Calculated properties

1. orthorhombic TaNb₃C₄ (space group Pmm2), titanium-on-tantalum substitution (Ti_Ta), 1 out of 4: PET-OMAD-S (machine-learned potential) substitution energy -0.43 eV
2. monoclinic Mg₂SiGeO₆ (space group Cm): DFT (PBEsol) theoretical band gap 3.39 eV
3. clinoenstatite-type magnesium metagermanate(001) slab, thickness t = 10.3 Å: DFT (PBE) electron affinity 4.48 eV
4. tetragonal Cd₃Hg₂SeTe₄ (space group I4̄m2): Stillinger-Weber (force field) (remark: without LO-TO splitting) top optical phonon 237 cm-1